Formula; Symmetry; Case; Theory; Shortest P-Cu distance [Å]; Distance of P from the nearest ideal Cu site (a vacated one) [Å]
Cu; Fm-3m; interstitial phosphorus atom, most favorable site, P coordination: 6 Cu, host Cu off-lattice; r2SCAN; 2.06; 1.16